First-principles data

Compound  Method  Magnetic moment per atom [μB/atom]
α-Li3Fe2P3O12  r2SCAN+U  0.00